PbNa₂GeSe₄ [Cm, monoclinic] was studied in BLYP, where its electron effective mass equals 0.38 m_e.
Within PBEsol, AlGaSrTeSe₃ [Aem2, orthorhombic] is found to have an electron effective mass of 0.30 m_e.
TiSiC₂ [P4̄m2, tetragonal] was studied in BEEF-vdW, where its electron effective mass equals 0.54 m_e.
Ba₂PI [P3̄m1, trigonal] was studied in r2SCAN, where its electron effective mass equals 0.64 m_e.